| crystal | symmetry | case | theory | remark | result |
|---|---|---|---|---|---|
| 4H-silicon carbide | - | missing Si atom, 4H polytype, charge -1, spin 3/2, on the hexagonal site of Si, about C3v symmetry, nucleus: Si with 4 C at 1.89 Å, 4.66 Å from the atom with the most spin, mean of 3 alike | PBEsol on HSE06 geometries | - | Voronoi spin population of the atom 0.005 electrons |
| HfO2 | Pca21 | C on O's site, charge -1, spin 1/2, on the O site with 4 Hf at a mean 2.18 Å, about C1 symmetry, nucleus: Hf with 6 O at 2.09 to 2.31 Å and 1 C at 2.21 Å, 2.21 Å from the atom with the most spin | HSE06 | the electron may be partly the host's own | Voronoi spin population of the atom 0.041 electrons; site-projected net spin of s character (PAW sphere) 0.002 electrons; local p-channel spin population (PAW-sphere projection) 0.006 electrons; d-orbital spin population in the atom's PAW sphere 0.029 electrons |
| silicon (Si) | - | substitutional Au atom next to O in an interstitial position, charge 0, spin 1/2, about Cs symmetry, nucleus: Au with 4 Si at 2.37 to 2.43 Å, part of the defect, 2.42 Å from the atom with the most spin | HSE06 | - | Voronoi spin population of the atom 0.169 electrons; site-projected net spin of s character (PAW sphere) -0.005 electrons; local p-channel spin population (PAW-sphere projection) 0.086 electrons; d-orbital spin population in the atom's PAW sphere 0.030 electrons |
| β-silicon nitride | - | C at the Si position next to a missing N atom, charge 0, spin 1/2, on the N site with 3 Si at a mean 1.73 Å, about Cs symmetry, nucleus: Si with 4 N at 1.73 to 1.74 Å, 5.17 Å from the atom with the most spin, mean of 2 alike | r2SCAN on HSE06 geometries | - | Voronoi spin population of the atom 0.002 electrons |